Calculated properties

[PW91] L10 AgAu (remark: doubtful: it includes the strain energy of another functional's geometry): energy of mixing from Au and Ag in the Fm-3m structure = -62.67 meV/atom
[PW91] Cu3Au-type Ag3Au (remark: doubtful: it includes the strain energy of another functional's geometry): energy of mixing from Au and Ag in the Fm-3m structure = -46.03 meV/atom